Computed values

Calculations on an O atom (bonded to 1 Ga and 3 Zn; 3.03 Å from the defect) at an O vacancy (charge 0; the missing O was bonded to 2 Ga and 1 Zn; nearest metals Zn at 1.4 Å, Ga at 1.6 Å, Ga at 2.6 Å, Ga at 3.2 Å and Zn at 3.5 Å) in amorphous InGaZnO4 (cooled at 3 K/ps) with HSE06 on r²SCAN geometries (remark: such values missed their lab check; a learned potential made the glass) yield a ¹⁷O quadrupole coupling constant (C_Q) of 2.20 MHz.